HfO2 (hafnium oxide) [Pca2_1, orthorhombic], O_i-Ti_Hf, charge +1, spin 1/2, about C1 symmetry, nucleus: Ti with 8 O at 1.91 to 2.70 Å, part of the defect, 2.16 Å from the atom with the most spin; DD-PBE0 on HSE06 geometries (remark: transition-metal guests' couplings missed their lab check; this charge is never the stable one; the electron may be partly the host's own); ⁴⁷Ti isotropic hyperfine coupling constant: 1.62 MHz; dipolar hyperfine constant T for ⁴⁷Ti (A∥ = a_iso + 2T): 0.23 MHz
tetragonal strontium titanate [I4/mcm, tetragonal], H_i-Mg_Ti, charge 0, spin 1/2, about C1 symmetry, nucleus: Ti with 6 O at 1.85 to 2.08 Å, 2.02 Å from the atom with the most spin; DD-PBE0 on HSE06 geometries (remark: this charge is never the stable one; some of the distortion may be the host's own); ⁴⁷Ti isotropic hyperfine coupling constant: 3.41 MHz; dipolar hyperfine constant T for ⁴⁷Ti (A∥ = a_iso + 2T): -0.24 MHz; CQ(⁴⁷Ti): 13.6 MHz; N↑ − N↓ in the atom's Voronoi cell: -0.030 electrons
anatase titanium dioxide, vanadium substituting for Ti, charge -1, spin 1, about C2v symmetry, nucleus: Ti with 6 O at 1.93 to 2.01 Å, 3.0 Å from the atom with the most spin, mean of 2 alike; HSE (remark: hardly checked against measurements for such a metal); ⁴⁷Ti isotropic hyperfine coupling constant: -2.04 MHz; dipolar hyperfine constant T for ⁴⁷Ti (A∥ = a_iso + 2T): -0.15 MHz